{"formula": "hexagonal BaO6Ru2", "sg": "P63/mmc, hexagonal", "xc": "r²SCAN", "magnetic moment per atom [μB/atom]": 0.00}
{"formula": "trigonal BeF7H3Mg", "sg": "P3, trigonal", "xc": "r2SCAN+rVV10", "magnetic moment per atom [μB/atom]": 0.00}